* non-crystalline InGaZnO4, Ga atom (bonded to 4 O at 1.81 to 1.85 Å), no defects, quench #6: HSE06 on r2SCAN geometries (remark: such values missed their lab check; a learned potential made the glass) quadrupole coupling C_Q of ⁷¹Ga 8.5 MHz